{"compound": "TiMn₂S₆", "space_group": "P3̄m1, #164", "system": "neutral Ti-on-Mn antisite, 36 atoms/cell", "method": "r2SCAN+rVV10", "mean outward relaxation of the nearest neighbours around the defect [Å]": 0.072, "displacement d_max of the most displaced host atom [Å]": 0.077}
{"compound": "Ti2InS", "space_group": "R3m", "system": "O substituting for S, 1 in 7", "method": "r2SCAN meta-GGA", "density of states N(E) averaged over approximately EF ± 0.4 eV [states/eV per atom]": 0.664}
{"compound": "KCdBiCl₆", "space_group": "P312, #149", "system": "(112̄0) slab, 13.8 Å thick film", "method": "HSE06 hybrid DFT", "calculated lowest direct bandgap [eV]": 4.706}
{"compound": "BaPtAl2", "space_group": "Cmcm", "system": "neutral Ba vacancy, 32-atom cell, from the pure elements", "method": "DFT (PBEsol)", "E_f [eV]": 2.58}
{"compound": "ordered In₀.₃₇₅Ga₀.₆₂₅Se₀.₅S₀.₅", "space_group": "P1, #1", "system": "neutral Se monovacancy (site 1 of 4), 32 atoms/cell", "method": "rVV10", "calculated width of the largest electronic gap close to EF [eV]": 0.536, "calculated occupied-unoccupied gap [eV]": 0.536}
{"compound": "Co₃Cu₄", "space_group": "R3, #146", "method": "MACE-MPA-0 (machine-learned potential)", "average volume per atom [Å³/atom]": 11.5}
{"compound": "platinum pernitride (PtN₂)", "space_group": "Pa3̄, #205", "system": "Mn substituting for Pt, site fraction 1/16", "method": "HSE06 hybrid DFT", "calculated width of the largest electronic gap close to EF [eV]": 1.310, "calculated occupied-unoccupied gap [eV]": 1.310, "total magnetization of the cell [Bohr magnetons]": 3, "highest spin moment of any atom [Bohr magnetons]": 3.253}
{"compound": "Sr₂NiSi₃", "space_group": "Pmm2, #25", "system": "neutral Si-on-Ni antisite, 24 atoms/cell", "method": "r2SCAN meta-GGA", "density of states N(E) averaged over approximately EF ± 0.4 eV [states/eV per atom]": 0.402}
{"compound": "WMoC", "space_group": "P3̄m1, #164", "method": "v2-sregTM", "density of states N(E) averaged over approximately EF ± 0.2 eV [states/eV per atom]": 0.486}
{"compound": "ordered Hf₀.₅Zr₀.₅RhCuZn", "space_group": "C222, #21", "method": "DFT (PBEsol)", "density of states N(E) averaged over approximately EF ± 0.4 eV [states/eV per atom]": 0.576, "formation energy referenced to the I4̄m2 phases of HfRhCuZn and ZrRhCuZn [meV/atom]": 0.165}
{"compound": "NbVC", "space_group": "C2/m, #12", "method": "r2SCAN meta-GGA", "density of states N(E) averaged over approximately EF ± 0.2 eV [states/eV per atom]": 0.464}
{"compound": "Zr2TiPtSi4", "space_group": "Pm", "system": "neutral Zr-on-Ti antisite, 32-atom cell, from the pure elements", "method": "DFT (PBEsol)", "E_f [eV]": 0.08}
{"compound": "SrPb₂O₂Cl₂", "space_group": "C2/m, #12", "system": "two-dimensional crystal, 1 monolayer", "method": "r2SCAN+rVV10", "remark": "doubtful", "hole conductivity effective mass (directional harmonic mean) [m₀]": 5.804}
{"compound": "Ba2MgPd4Sb3", "space_group": "P-4m2", "system": "neutral B interstitial, 30-atom cell, from the pure elements", "method": "DFT (PBEsol)", "E_f [eV]": 2.27}
{"compound": "HfAg₃S₄", "space_group": "P4̄3m, #215", "system": "neutral Hf monovacancy, 32-atom supercell, elemental reference states", "method": "r2SCAN meta-GGA", "E_f [eV]": 8.25}
{"compound": "Mg₂CoAl₃", "space_group": "P6₃/mmc, #194", "system": "neutral Al monovacancy, 36 atoms/cell", "method": "DFT-LDA", "density of states N(E) averaged over approximately EF ± 0.4 eV [states/eV per atom]": 0.505}
{"compound": "RhCu₅", "space_group": "P4/mmm, #123", "system": "(110) slab, 7.3 Å thick film", "method": "DFT (PBEsol)", "work function φ [eV]": 4.87}
{"compound": "rock salt niobium carbide", "space_group": "Fm3̄m, #225", "system": "In substituting for Nb, site fraction 1/16", "method": "r2SCAN+SOC", "density of states N(E) averaged over approximately EF ± 0.4 eV [states/eV per atom]": 0.355}
{"compound": "InSbSe₃", "system": "two-dimensional crystal", "method": "HSEsol", "ionization potential (IP) [eV]": 5.46}
{"compound": "rutile iridium oxide", "system": "Ru substituting for Ir, site fraction 1/8", "method": "r2SCAN meta-GGA", "lattice parameter a [Å]": 4.486, "lattice parameter c [Å]": 3.155, "average distance from the dopant site to its 6 nearest neighbors [Å]": 1.974, "relative change in mean atomic volume [%]": -0.270}
{"compound": "LiBaInCl6", "space_group": "P312", "system": "(11-20) surface, 9.9 Å film", "method": "r2SCAN meta-GGA", "calculated band gap [eV]": 3.67}
{"compound": "NiCu₂Zn₃", "space_group": "P4/mmm, #123", "system": "(110) slab, 7.6 Å thick film", "method": "r2SCAN meta-GGA", "surface formation energy [J/m^2]": 1.56}
{"compound": "Ba₂ThCu₂S₅", "space_group": "C2/m, #12", "system": "(010) slab, 4.1 Å thick film", "method": "HSE06 hybrid DFT", "ionization potential (IP) [eV]": 4.80}
{"compound": "BaSi2", "space_group": "P4332", "system": "Ga substituting for Si, 1 in 16", "expt.": "undoped BaSi2 (orthorhombic BaSi2 type, Pnma): band gap = 1.3 eV (300 K, indirect)", "method": "HSE06 hybrid DFT", "calculated width of the largest electronic gap close to EF [eV]": 0.246, "calculated occupied-unoccupied gap [eV]": 0.000}
{"compound": "cesium hexafluoroaurate (CsAuF₆)", "space_group": "R3̄m, #166", "method": "HSE06 hybrid DFT", "calculated lowest direct bandgap [eV]": 4.753}
{"compound": "TiRu₂IrCo₄", "space_group": "C2/m, #12", "system": "neutral Ti monovacancy, 32 atoms/cell", "method": "DFT (PBEsol)", "remark": "doubtful: the cell isn't fully relaxed", "density of states N(E) averaged over approximately EF ± 0.4 eV [states/eV per atom]": 1.372, "spin polarization near the Fermi level [%]": 0.44, "total magnetization of the cell [Bohr magnetons]": 0.747, "highest spin moment of any atom [Bohr magnetons]": 0.674}
{"compound": "Ge6SSe4Te", "space_group": "P3m1", "system": "neutral S-on-Se antisite (site 2 of 4), 36-atom cell, from the pure elements", "method": "r2SCAN meta-GGA", "E_f [eV]": 0.01}
{"compound": "Pt2CuIn", "space_group": "I4/mmm", "system": "neutral Cu-on-Pt antisite, 32-atom cell", "method": "HSE06 hybrid DFT", "density of states N(E) averaged over approximately EF ± 0.4 eV [states/eV per atom]": 0.218}
{"compound": "LaY₂Mn₄Sn₄", "space_group": "Immm, #71", "method": "HSEsol", "net magnetic moment μ [μ_B/atom]": 1.50}
{"compound": "Hf₄SnSe₉Te", "space_group": "Cm, #8", "system": "two-dimensional crystal, 2 layers thick", "method": "DFT-LDA", "density of states N(E) averaged over approximately EF ± 0.2 eV [states/eV per atom]": 0.135}
{"compound": "IrCu₇", "space_group": "Fm3̄m, #225", "method": "HSE06 hybrid DFT", "density of states N(E) averaged over approximately EF ± 0.4 eV [states/eV per atom]": 0.319}
{"compound": "silver(III) oxide (Ag₂O₃)", "space_group": "Fdd2, #43", "method": "HSE06 hybrid DFT", "calculated width of the largest electronic gap close to EF [eV]": 1.946, "calculated occupied-unoccupied gap [eV]": 1.946}